Computed values

When tetragonal CdPb4Te5 in I4/mmm is calculated with DFT (r2SCAN), the lattice parameter a is 4.582 angstrom, the unit cell dimension c is 32.05 angstrom, the ρ is 7.794 g cm⁻³ and the average nearest-neighbor distance ⟨dNN⟩ is 3.128 angstrom.
We ran r2SCAN+rVV10 on rhombohedral Sb2SnTe4 in R-3m (-1.5% uniaxial strain along [1-100]) and found that its calculated smallest direct gap is 0.360 eV.
We ran DFT (r2SCAN) on tetragonal Ba3Ni2O6 in I4/mmm and found that its spin polarisation in the vicinity of the Fermi level is 26.67 % and its highest spin magnetic moment among all atomic sites is 0.962 Bohr magnetons.
Experimentally, unstrained PtS2 (phase not stated) has a band gap of 1.03 eV (indirect). When trigonal PtS2 in P-3m1 (on the lattice of NiS2) is calculated with rev-vdW-DF2, the calculated band-gap energy is 0.00 eV.
When Ti4Mo in I4/m is calculated with PET-OMat-S (machine-learned potential), the cell volume per atom is 16.9 Å³/atom.
We ran r2SCAN+D3(BJ) on Ga2TeSe in P3m1 and found that its bulk modulus is 30 GPa.
When trigonal BaCaO6Ru2 in P3m1 is calculated with DFT (PBEsol), the enthalpy of formation is -1.85 eV per atom.
When monoclinic Pt2S6SeTeV2 in Cm is calculated with hybrid DFT (HSE06), the net spin moment is 0.21 μB per atom.